Computed values

crystalline W$_3$TiN$_4$ on top of amorphous ZrO$_2$, interfacial oxygen 4.5 nm⁻² by r2SCAN (remark: a learned potential made the glass) → electrode work function (WF) after interface cleavage 6.025 eV
crystalline TaZrN$_2$ on top of amorphous HfO$_2$, interfacial oxygen 2 nm⁻² by r2SCAN (remark: a learned potential made the glass) → electrode work function (WF) after interface cleavage 5.529 eV, unrelaxed W$_{sep}$ 2.433 J/m2
crystalline TaZrC$_2$ on top of amorphous ZrO$_2$ by r2SCAN (remark: a learned potential made the glass) → electrode work function (WF) after interface cleavage 3.226 eV, unrelaxed W$_{sep}$ 1.998 J/m2
crystalline Au$_3$Ni on top of amorphous HfO$_2$, interfacial oxygen 4.5 nm⁻² by r2SCAN (remark: a learned potential made the glass) → electrode work function (WF) after interface cleavage 6.510 eV, unrelaxed W$_{sep}$ 2.738 J/m2
Pt$_3$Au on top of amorphous ZrO$_2$ by r2SCAN (remark: a learned potential made the glass) → electrode work function (WF) after interface cleavage 5.294 eV, unrelaxed W$_{sep}$ 1.261 J/m2
NiRu on amorphous Al2O3 by r2SCAN (remark: a learned potential made the glass) → electrode work function (WF) after interface cleavage 4.483 eV, unrelaxed W$_{sep}$ 1.520 J/m2
crystalline CuW on top of amorphous ZrO$_2$, interfacial oxygen 2 nm⁻² by r2SCAN (remark: a learned potential made the glass) → electrode work function (WF) after interface cleavage 4.813 eV, unrelaxed W$_{sep}$ 2.925 J/m2
WSi on top of amorphous HfO$_2$ by r2SCAN (remark: a learned potential made the glass) → electrode work function (WF) after interface cleavage 4.635 eV, unrelaxed W$_{sep}$ 1.607 J/m2
crystalline Ti$_3$HfN$_4$ on top of amorphous Al$_2$O$_3$, interfacial oxygen 2 nm⁻² by r2SCAN (remark: a learned potential made the glass) → electrode work function (WF) after interface cleavage 4.283 eV, unrelaxed W$_{sep}$ 2.750 J/m2
PtSb on top of amorphous Al$_2$O$_3$ by r2SCAN (remark: a learned potential made the glass) → electrode work function (WF) after interface cleavage 4.449 eV, unrelaxed W$_{sep}$ 0.234 J/m2
ReW on top of amorphous ZrO$_2$ by r2SCAN (remark: a learned potential made the glass) → electrode work function (WF) after interface cleavage 4.428 eV, unrelaxed W$_{sep}$ 3.272 J/m2
crystalline MoZrC$_2$ on top of amorphous Al$_2$O$_3$, interfacial oxygen 4.5 nm⁻² by r2SCAN (remark: a learned potential made the glass) → electrode work function (WF) after interface cleavage 4.854 eV
Ti$_3$Rh on top of amorphous ZrO$_2$ by r2SCAN (remark: a learned potential made the glass) → electrode work function (WF) after interface cleavage 3.612 eV, unrelaxed W$_{sep}$ 4.161 J/m2
MoSb on top of amorphous HfO$_2$ by r2SCAN (remark: a learned potential made the glass) → electrode work function (WF) after interface cleavage 4.492 eV, unrelaxed W$_{sep}$ 0.266 J/m2
crystalline OsTc on amorphous HfO2 with 7 O/nm² between them by r2SCAN (remark: a learned potential made the glass) → electrode work function (WF) after interface cleavage 5.945 eV, unrelaxed W$_{sep}$ 1.465 J/m2
crystalline Al on amorphous HfSiO4 with 4.5 O/nm² between them by r2SCAN (remark: a learned potential made the glass) → electrode work function (WF) after interface cleavage 4.155 eV, unrelaxed W$_{sep}$ 1.951 J/m2
TiV on amorphous Al2O3 by r2SCAN (remark: a learned potential made the glass) → electrode work function (WF) after interface cleavage 3.632 eV, unrelaxed W$_{sep}$ 3.678 J/m2
Mo$_3$V on top of amorphous HfO$_2$ by r2SCAN (remark: a learned potential made the glass) → electrode work function (WF) after interface cleavage 3.965 eV, unrelaxed W$_{sep}$ 2.740 J/m2
largely disordered Ba$_3$Ru on top of amorphous HfO$_2$ by r2SCAN (remark: a learned potential made the glass) → electrode work function (WF) after interface cleavage 2.400 eV, unrelaxed W$_{sep}$ 2.803 J/m2
AuW on top of amorphous HfO$_2$ by r2SCAN (remark: a learned potential made the glass) → electrode work function (WF) after interface cleavage 4.584 eV, unrelaxed W$_{sep}$ 0.936 J/m2
largely disordered Sc3Pt on amorphous HfSiO4 with 2 O/nm² between them by r2SCAN (remark: a learned potential made the glass) → electrode work function (WF) after interface cleavage 3.126 eV, unrelaxed W$_{sep}$ 3.500 J/m2
crystalline Hf$_3$Pb on top of amorphous ZrO$_2$ by r2SCAN (remark: a learned potential made the glass) → electrode work function (WF) after interface cleavage 3.830 eV, unrelaxed W$_{sep}$ 4.059 J/m2
crystalline W$_3$Zr on top of amorphous HfO$_2$, interfacial oxygen 2 nm⁻² by r2SCAN (remark: a learned potential made the glass) → electrode work function (WF) after interface cleavage 4.410 eV, unrelaxed W$_{sep}$ 3.479 J/m2
Mo$_3$Mn on top of amorphous Al$_2$O$_3$ by r2SCAN (remark: a learned potential made the glass) → electrode work function (WF) after interface cleavage 3.993 eV, unrelaxed W$_{sep}$ 2.303 J/m2